SCAN+rVV10 run on MoVTe4 (space group P-3m1, no. 164) finished: largest atomic spin magnetic moment = 1.297 μ_B
DFT-r2SCAN run on VCoFe6Pt2Ni6 (space group Cm, no. 8) (remark: doubtful) finished: net magnetic moment μ = 1.33 μ_B/atom
GW (G₀W₀@r2SCAN) run on HgGaCl4 (space group P-1, no. 2), uniaxial strain ∥ [100]: +1.2% finished: theoretical VBM–CBM gap = 5.22 eV
DFT-r2SCAN run on MgLa2Li3Al4 (space group P-4m2, no. 115) finished: theoretical VBM–CBM gap = 0.00 eV
DFT-PBEsol run on Pd2AgS4 (space group P2/m, no. 10) finished: volume = 18.7 A^3/atom
DFT-HSE06 run on Au7AgCuSn3 (space group Imm2) (remark: doubtful: it includes the strain energy of another functional's geometry) finished: E_form = -0.03 eV per atom
r2SCAN+rVV10 run on SnY4S7 (space group P-3m1, no. 164), P = 1 GPa finished: volume change = -2.575 %
r2SCAN+rVV10 run on TiFeCoGe (space group F-43m, no. 216) finished: net magnetic moment μ = 0.25 μ_B/atom